- rhombohedral INa$_2$O$_6$Sc (No. 148), (11$\bar{2}$0) face, 5.5 Å film: DFT-r2SCAN ionization energy 5.83 eV
- tetragonal BiBrSr$_4$Te$_2$ (No. 139), (100) face, 9.9 Å film: DFT-r2SCAN ionization energy 3.61 eV
- hexagonal AsPdY (No. 186), (11$\bar{2}$0) face, 4.3 Å film: DFT-r2SCAN ionization energy 4.54 eV
- monoclinic OSbSe (No. 5), 2D slab, 1 layer: r2SCAN+D3(BJ) ionization energy 5.04 eV
- ScSe$_2$, Y atom occupying a Sc lattice site in a sheet, 1 in 12: DFT-HSE06 ionization energy 6.68 eV
- orthorhombic SnSr$_2$ (No. 62), (001) face, 10.0 Å film: DFT-r2SCAN ionization energy 2.64 eV
- orthorhombic K$_3$NbSe$_2$Te$_2$ (No. 42), (110) face, 8.1 Å film: DFT-HSE06 ionization energy 5.67 eV
- tetragonal B$_2$CS (No. 122), (110) face, 8.8 Å film: DFT-HSE06 ionization energy 5.50 eV